crystal & symmetry & system & theory & q$_{Bader}$(S) for one atom 0.1 Å from the defect center [e] & mean Bader charge per atom for 2 W atoms lying 2.2 Å from the defect center [e] & mean Bader charge per atom for 4 S atoms lying 3.1 Å from the defect center [e] & mean Bader charge per atom for 4 S atoms lying 3.5 Å from the defect center [e] & mean Bader charge per atom for 4 S atoms lying 4.0 Å from the defect center [e] & q$_{Bader}$(W) for one atom 4.2 Å from the defect center [e] \\
\hline
2H-WS$_{2}$ & P6$_{3}$/mmc, hexagonal & sulfur–tungsten divacancy, 2H structure, lattice parameters fixed at measured values, net charge 0 & DFT (r2SCAN) & -0.62 & 1.33 & -0.61 & -0.69 & -0.67 & 1.48 \\